Calculated properties

BiSn4Te7 in P-3m1 by r2SCAN+rVV10 => unscreened plasma energy of free electrons 2.41 eV, least unscreened plasma energy over polarisations 1.89 eV, lowest plasmon 15.59 eV, sunlight absorbed by an opaque piece 46 %, daylight through a 10 nm film 15 %, width of hyperbolic range 0.00 eV